Task: estimate the r²SCAN result for TiGeO4 [P-4m2, #115] (remark: doubtful: it includes the strain energy of another functional's geometry).
Answer: E_form -2.40 eV/atom

Q: What does SevenNet-l3i5 (machine-learned potential) give for CdGa2SiO6 [P-6m2, #187]?
A: The E_form is -1.48 eV/atom.

Q: What does GGA-PBE give for HgSiN2 [P3m1, #156]?
A: The E_form is 0.29 eV/atom.

Q: What does LDA give for Cd4ZnS3Te2 [I4mm, #107]?
A: The E_form is -0.37 eV/atom.

Task: estimate the LDA result for WReS3Se [P3m1, #156] (remark: doubtful: it includes the strain energy of another functional's geometry).
Answer: E_form -0.61 eV/atom

Q: What does LDA give for Ti2Se3S [Cm, #8]?
A: The E_form is -1.33 eV/atom.

Q: What does GGA-PBE give for YNb [R-3m, #166]?
A: The E_form is 0.49 eV/atom.

Q: What does PET-MAD-S 1.6 (machine-learned potential) give for Pb2LaPS6 [C2/m, #12]?
A: The E_form is -0.75 eV/atom.

Task: estimate the MS2 result for rock-salt VN [Fm-3m].
Answer: E_form -1.04 eV/atom
When it is measured, the formation enthalpy is -217.1 kJ/mol (298.15 K).

Q: What does rVV10 give for Zr2Rh4AlBi [R-3m, #166]?
A: The E_form is -0.71 eV/atom.

Q: What does r²SCAN give for hexagonal GeSb4Te7 [P-3m1, #164] (remark: doubtful: it includes the strain energy of another functional's geometry)?
A: The E_form is -0.11 eV/atom.
Experiment gives GeSb4Te7 (P-3m1) a formation enthalpy of -135.32 kJ/mol (layered tetradymite-like, 298 K, silver-saturated, extrapolated from 455-505 K, EMF of galvanic cells).

Task: estimate the GGA-PBE result for SrCo2O3 [Cmmm, #65] (ferromagnetic configuration).
Answer: E_form -1.40 eV/atom